Calculated properties

compound & space group & method & net magnetic moment μ [μB/atom] \\
\hline
Ni$_2$Sc$_5$Y & No. 11 & DFT (PBE) & 0.0 \\